Calculated properties

rutile TiO2, Ag_Ti center, defect charge of -3
functional: r²SCAN
remark: such values missed their lab check
initial-state O 1s BE shift vs. the perfect crystal (avg. of 2 atoms, 2.1 Å from defect center): 0.14 eV
initial-state O 1s BE shift vs. the perfect crystal (avg. of 4 atoms, 2.3 Å from defect center): -0.17 eV
initial-state O 1s BE shift vs. the perfect crystal (avg. of 4 atoms, 3.5 Å from defect center): 0.07 eV

BN (space group F-43m), Mg on B's site, net spin 2 μB at charge +1 and 1 μB at charge 0
functional: HSE
remark: the carrier changes its orbital on the way; such barriers missed their lab check, and real ones can be far lower
classical barrier for hole capture at charge state 0 (configuration-coordinate diagram): 0.05 eV

I* on Co/Si-terminated CoSi(100) with 4.3 PF3* per nm², surface cell area 1.17 nm²
functional: rev-vdW-DF2
q_ads (Bader): -0.22 e
adsorption-induced work function change: -0.02 eV
maximum harmonic vibrational wavenumber of the adsorbate: 123 cm^-1

AlN(0001), with NH2 on three in four of the top Al atoms and NH3 on the rest, then modified (NH2 replaced by F: 1.0 per nm²), recoil ejection of AlF from the surface, kick along the outward normal to the group AlF as a whole, which has 3 Al-N bonds to the surface and whose Al lies 2.52 Å below the highest atom, 1.00 nm² cell at 0 K, one trajectory after a recoil of 15.69 eV, the departing fragment being the kicked atoms with any ligands that hung on them, less any that have broken away
functional: r2SCAN molecular dynamics
remark: may be off, as the trajectory didn't conserve energy well
restoring force acting on the outgoing fragment, t = 90.61 fs: 1.59 eV/Å
restoring force acting on the outgoing fragment, t = 175.72 fs: -1.49 eV/Å
restoring force acting on the outgoing fragment, t = 211.72 fs: -0.78 eV/Å
restoring force acting on the outgoing fragment, t = 236.56 fs: 0.68 eV/Å
restoring force acting on the outgoing fragment, t = 265.68 fs: 3.58 eV/Å

first intermediate in the aqueous cleavage of the Si-Si bond of SiF2-Si on an edge of a ten-atom cage cut from silicon and capped with H, as on a (100) face (a cluster model of silicon) by NH2O⁻, 3 further explicit waters, etchant at 1 mol/L, associative path; at this point: adduct
functional: ωB97M-V/SMD//B3LYP-D4
WBI of the Si–Si bond to the leaving group: 0.88
IAO-derived charge of the silicon center: 1.23 e
leaving Si atom charge (IAO): -0.04 e
Si-O WBO (newly formed bond): 0.66

isolated Bi adatom at a close-packed step edge of Rh(100)
functional: transition-state theory on r2SCAN+rVV10 with PBEsol's prefactor
remark: this method missed its lab check on barriers; the program warned about an electronic state; the slab's magnetism may be an artefact; the prefactor is assumed, and may be tenfold off
k_ex,down per path (T = 25 °C): 4.7e-14 s⁻¹
k_ex,down per path (T = 100 °C): 6.6e-09 s⁻¹
k_ex,down per path (T = 250 °C): 0.0048 s⁻¹
k_ex,down per path (T = 400 °C): 8.5 s⁻¹

O-site F in amorphous Ga-Zn mixed oxide ([Ga]:[Zn] = 1:1), mean over 4 sites with 1 Ga + 2 Zn around the defect's anion
functional: HSE
remark: a learned potential made the glass; not checked against measurements; a lower hop is often missed; one hop doesn't show how mobile it is
minimum single-hop activation energy for F migration, q = +1: 1.64 eV

a 6-atom Mg cluster on Ru(0001), lowest form found, unreacted with the surface
functional: RPBE
remark: the same calculation in r2SCAN+rVV10 missed its lab check
per-atom dissociation energy of the supported cluster into isolated adatoms: -0.06 eV
E_detach (one atom to an isolated adatom): -0.05 eV
energy per metal atom referenced to the bulk phase of the metal: -0.58 eV
energy released per atom on forming the adsorbed cluster from free gas-phase atoms (positive if exothermic): 1.91 eV
binding energy relative to separate adsorbed clusters of 4 and 2 atoms (positive if bound): -0.04 eV
binding energy relative to separate adsorbed clusters of 3 and 3 atoms (positive if bound): -0.07 eV

the reaction Si2Cl6* → 2 SiCl3* on Ni/Si-terminated NiSi(111) precovered with 0.6 iPr-dad per nm², 1.54 nm² cell, iPr-dad: 1,4-diisopropyl-1,4-diazabutadiene
functional: optB88-vdW//rev-vdW-DF2
remark: the same calculation in rev-vdW-DF2 missed its lab check on clean surfaces' barriers; only an estimate, as no saddle converged
forward barrier E_a,fwd, referenced to the adsorbed reactant: 0.43 eV
TS energy vs. gas-phase reactant: -0.45 eV

θ-Al2O3 (space group C2/m), Mg on Al's site next to Mg on Al's site, in its lowest form at each charge
functional: HSE
remark: the pair may not be bound; not checked against measurements
acceptor level (0/-1) above E_v: 0.71 eV
pressure coefficient of the energy separation from the VBM up to the (0/-1) level: -3 meV/GPa
pressure dependence of the (0/-1) level depth below E_C, d(E_C − E_T)/dP: 49 meV/GPa

amorphous In-Ga oxide (In:Ga = 1:2), Ga atom (bonded to 6 O; to 4 O without the defect; 3.02 Å from the defect) at an O vacancy holding two H (charge +2; as one H on metal and a hydroxyl; the missing O was bonded to 2 In and 1 Ga; nearest metals Ga at 1.9 Å, In at 2.3 Å, In at 2.4 Å, In at 3.4 Å and Ga at 3.5 Å)
functional: r²SCAN
remark: not checked against measurements; a learned potential made the glass; includes a lasting rearrangement of the glass; without the cell's charged background, about 0.2 eV higher per unit of positive charge; with the core hole its sign may differ
initial-state ΔBE(Ga 1s) vs. the Ga mean in the defect-free film: 0.34 eV
initial-state chemical shift of the Ga 1s XPS binding energy from the same atom's defect-free value: 0.06 eV

clean (-111) surface of monoclinic HfO2, recoil ejection of Hf from the surface, kick 50° from the outward normal at a random open azimuth to the Hf atom, which has 6 Hf-O bonds to the surface and lies 0.91 Å below the highest atom, 1.31 nm² cell at 0 K, one trajectory after a recoil of 37.87 eV, the departing fragment being the kicked atoms with any ligands that hung on them, less any that have broken away
functional: r2SCAN molecular dynamics
departing fragment's kinetic energy normal to the surface at 12.81 fs: 14.29 eV
departing fragment's kinetic energy normal to the surface at 25.45 fs: 12.71 eV
departing fragment's kinetic energy normal to the surface at 39.56 fs: 10.70 eV
departing fragment's kinetic energy normal to the surface at 55.5 fs: 8.37 eV
departing fragment's kinetic energy normal to the surface at 73.73 fs: 6.98 eV
departing fragment's kinetic energy normal to the surface at 91.53 fs: 6.71 eV

InGaZnO4 (space group P2/m), Li on Zn's site next to interstitial F, with its cations ordered, net spin 3 μB at charge +1 and 2 μB at charge 0, in a metastable form at charge 0
functional: HSE
remark: the same atoms are lower as another defect
donor level (+1/0) above E_v: 0.30 eV
donor level (+1/0) below E_c: 2.72 eV

interstitial H in amorphous In-Ga-Sn oxide (In:Ga:Sn = 4:1:1), 155-atom sample no. 5, Fermi level at the conduction band minimum, against ½H2
functional: DD-PBE0
remark: a learned potential made the glass; not checked against measurements; includes a lasting rearrangement of the glass
minimum formation energy across sites in the -1 charge state (O–H configuration with two electrons trapped nearby): 0.35 eV

clean GaN(10-10), B atom (in B2H6; bonded to 3 H, and to N of the surface) of reacted B2H6 (rearranged), 1.01 nm⁻² coverage
functional: r2SCAN on r2SCAN+rVV10 geometries
remark: other products may be lower
ground-state partial charge on B from Bader analysis: 1.91 e
final-state partial charge on B from Bader analysis, including the charge of the core hole: 0.35 e
Bader electrons gained by the adsorbate upon core-hole creation (overestimates the charge transfer): 0.68

reaction Cu(P(CH3)3)(Cp)* → Cu(cyclo[CCHCHCHCH])(P(CH3)3)* + H* on Al-terminated θ-CuAl2(001) precovered with 6.6 CH3 per nm², surface cell area 1.83 nm²
functional: r2SCAN+rVV10//rev-vdW-DF2
remark: the same calculation in rev-vdW-DF2 missed its lab check on clean surfaces' barriers; the surface itself rearranges; the layer rearranges into a higher form than its reference, and a lower one may exist
forward barrier E_a,fwd, referenced to the adsorbed reactant: 1.06 eV

Mg-doped polar orthorhombic Hf0.75Zr0.25O2 (Pca2₁) with Mg on 6.25% of cation sites and charge-compensating vacancies on 3.12% of O sites, stress-free, single Hf23Zr7Mg2O62 special quasirandom structure, collective polarization reversal through the nonpolar tetragonal intermediate
functional: r2SCAN+rVV10
mean anion shift relative to the cation sublattice: 0.506 Å
anion effective charge Z_eff averaged over its displacement: -1.97 e

non-crystalline In-Ga oxide of metal composition In:Ga = 2:1, In atom (bonded to 5 O; 3.89 Å from the defect) at an O vacancy (charge +2; the missing O was bonded to 2 In and 1 Ga; nearest metals Ga at 2.0 Å, In at 2.2 Å, In at 2.6 Å, In at 3.0 Å and Ga at 3.4 Å)
functional: LAK on r2SCAN geometries
remark: such values missed their lab check, which had only other elements; a learned potential made the glass
¹¹⁵In nuclear quadrupole coupling constant (C_Q): -146 MHz

Ge(111) terminated with 1 ML Cl (one per top Ge atom) and carrying an extra 1.6 Cl/nm², removal of one surface atom as GeCl2(g), 1.25 nm² surface cell
functional: HSE06//r2SCAN+rVV10
remark: not checked against measurements; a rebuilt layer, which a real surface needn't reach; an upper bound
E_removal (easiest site found, any ligands from the surface): 0.82 eV

short-circuited Pt(111)/wurtzite AlN(0001)/Pt(111) capacitor, 8 cation planes thick, fcc Pt strained to fit the film, abrupt single-domain model, with 1/3 N added for each outermost cation at its top interface, polarized toward the top interface, planes counted from the interface that the polarization points away from
functional: r2SCAN+rVV10
remark: not checked against measurements; an electrode reconstructed
average atoms-in-molecules (AIM) charge per cation in cation layer 1: 2.40 e
average atoms-in-molecules (AIM) charge per cation in cation layer 2: 2.40 e
average atoms-in-molecules (AIM) charge per cation in cation layer 3: 2.40 e
average atoms-in-molecules (AIM) charge per cation in cation layer 4: 2.40 e
average atoms-in-molecules (AIM) charge per cation in cation layer 5: 2.40 e
average atoms-in-molecules (AIM) charge per cation in cation layer 6: 2.40 e

SiC (space group P63mc), Be on Si's site at the Si core of the basal 90° Shockley partial, 4H polytype, Burgers vector 1/3⟨1-100⟩, line along ⟨11-20⟩, glide plane (0001), core structure: glide set, with the double-period reconstruction, one defect per 12.3 Å of line
functional: HSE06 on r2SCAN geometries
remark: the same calculation in r2SCAN missed its lab check in Si
dislocation binding energy with the Fermi level at the middle of the band gap, positive if attractive, defect charge -2 in the bulk and 0 at the dislocation core: 2.12 eV
segregation energy to the dislocation for charge state 0, sign chosen so that positive means attraction: 3.88 eV
segregation energy to the dislocation for charge state -1, sign chosen so that positive means attraction: 1.89 eV
segregation energy to the dislocation for charge state -2, sign chosen so that positive means attraction: 0.31 eV

the reaction Zr(CH3O)(MeCp)2(CH3)(g) + 25/6 AlH3(N(CH3)3)(g) → ZrAl3(s) + 7/6 Al(MeCp)(g) + cyclo[C(CH2)CHCHCHCH](g) + 25/6 N(CH3)3(g) + CO(g) + 55/6 H2(g)
functional: rev-vdW-DF2
remark: this method missed its lab check, putting depositions too far uphill
reaction energy (electronic): 5.94 eV
reaction free energy at 200 °C with each gas at 1 bar: -1.87 eV
reaction free energy at 300 °C with each gas at 1 bar: -3.29 eV
reaction free energy at 400 °C with each gas at 1 bar: -4.72 eV

hexagonal La2O3, Si_La-Sr_La associate, charge -2, atom: O with 1 Si at 1.71 Å, 2 La at 2.50 to 2.57 Å and 1 Sr at 2.75 Å, 1.7 Å from the defect
functional: r2SCAN ΔSCF
remark: such values missed their lab check
O 1s XPS chemical shift vs. the equivalent site in the defect-free crystal: 0.49 eV
O 1s core-level binding energy shift relative to the average over O sites in the perfect crystal: 0.62 eV
initial-state component of the oxygen 1s XPS chemical shift, referenced to the same crystallographic site in the defect-free host: 0.21 eV
ΔE_B(O 1s) due to final-state effects (vs. the same site in the pristine host): 0.28 eV

otherwise H-covered Si(110), band of the bend of SiH bonded to Ge and two Si (2 modes per cell) at the reacting site after the step SiH3CH3(g) → SiH2CH3* + H* (at two bonded surface atoms (bare Ge and bare Ge)), 1.3 nm² cell
functional: GGA-PBEsol
remark: not checked against measurements; the product may have lower forms
surface-normal component of the infrared intensity per cell: 1.3 km/mol

MoSi2 (space group I4/mmm), interstitial Cl, most stable site, Cl next to 2 Mo and 6 Si
functional: r²SCAN
shortest chlorine-molybdenum distance: 2.18 Å
shortest chlorine-silicon distance: 2.21 Å
distance from Cl to the nearest ideal Si lattice site: 1.65 Å

gas-phase ligand-exchange reaction PtF6 + Ga(CH3)3 → Pt(CH3)F5 + Ga(CH3)2F
functional: r2SCAN-D4//ωB97X-D3(BJ)
remark: not checked against measurements; a species has a lower, rearranged form; strong spin-orbit coupling is left out; a species is a high-lying triplet, not what would really form
reaction enthalpy ΔH_r (298 K): -205.1 kJ mol⁻¹

amorphous In-Ga-Zn oxide (In:Ga:Zn = 2:3:1), In atom (bonded to 5 O; 3.05 Å from the defect) at an O vacancy with one H 2.9 Å away (charge -1; as H on metal; the missing O was bonded to 1 In and 2 Ga; the metals nearest to the vacant site are Ga at 1.4 Å, Ga at 1.6 Å, In at 2.2 Å, Ga at 2.8 Å and Ga at 3.5 Å)
functional: r²SCAN
remark: not checked against measurements; a learned potential made the glass; metals trap two of the electrons, and in HSE06 such forms are almost never as stable as charge +1; without the cell's charged background, about 0.2 eV higher per unit of positive charge; with the core hole its sign may differ
initial-state ΔBE(In 1s) vs. the In mean in the defect-free film: -0.06 eV
initial-state chemical shift of the In 1s XPS binding energy from the same atom's defect-free value: -0.32 eV

a Si vacancy near the interface of HfO2/SiO2 on Si(001), 1.7 Å into the Si from interface 1, the upper (001) face of Si against SiO2, at a site bonded to 4 Si
functional: HSE
remark: one site in one model; one charge is only metastable; includes a wider rearrangement of the stack; not converged with the cell's size; this method missed its lab check
-1/-2 trap level above the silicon valence band edge: 1.18 eV
depth of the (-1/-2) transition level below the Si conduction band edge: -0.05 eV
E(-1/-2) − E_V, with E_V of amorphous SiO2: 5.14 eV
E_C − E_t (-1/-2, a-SiO2): 2.34 eV
E(-1/-2) − E_V, with E_V of amorphous HfO2: 4.38 eV
E_C − E_t (-1/-2, a-HfO2): 1.17 eV

a-ZrO2 on a-Al2O3, O atom (bonded to 1 Al at 1.77 Å and 3 Zr at 2.00 to 2.72 Å; 2.2 Å from the defect's centre; 0.3 Å into the amorphous ZrO2 from the interface) at an O vacancy (charge 0; 0.5 Å into the amorphous Al2O3 from the interface) in a stack
functional: r2SCAN ΔSCF on HSE06 geometries
remark: atoms' shifts narrowly missed their lab check; one small model of the interface
O 1s core-level shift relative to the same atom in the defect-free structure: 0.22 eV

IrSi (space group Pnma), He migration by the interstitial mechanism, on the way He takes a site of Si and pushes that atom out, in the slowest direction, along [001]
functional: r2SCAN+rVV10 + harmonic transition-state theory on rescaled r2SCAN geometries and vibrations
remark: not checked against measurements; the barrier within one plane is at rougher settings; one hop wasn't confirmed by a DFT saddle, so a barrier may be higher; most of the impurity would be trapped at vacancies, so a measured diffusivity would be lower
log10 diffusivity (m²/s, T = 100 °C): -27.1
log10 diffusivity (m²/s, T = 400 °C): -17.3
log10 diffusivity (m²/s, T = 800 °C): -12.8
activation energy for diffusion from the Arrhenius slope at 400 °C: 1.63 eV
log10 of the diffusion pre-exponential factor D_0 (m²/s) at 400 °C: -5.1

interstitially incorporated Fe close to where the SiO2 film meets the Si(001) substrate in model 2, 1.5 Å into Si from interface 1, 4 O bond(s) at q = +2, 6 Si bond(s) at q = -2
functional: r²SCAN
remark: one site in one model; shallow levels aren't counted; includes a wider rearrangement of the stack; the defect moves or rebonds away from this site; a charge may be bound only by the small cell
energetically favored charge state with E_F at the VBM of silicon: 1 e
defect charge state with the Fermi level at the Si conduction band edge: 0.00 e

zinc blende GaN with Be on 4.17% of the cation sites and Hf on 4.17% of the cation sites, stress-free, one quasi-random Ga44Be2Hf2N48 cell
functional: HSE06 on r2SCAN+rVV10 geometries
remark: not checked against measurements
valence band offset relative to the wurtzite phase (anion-aligned): 0.03 eV
ΔCBM vs. wurtzite, anion alignment: -0.22 eV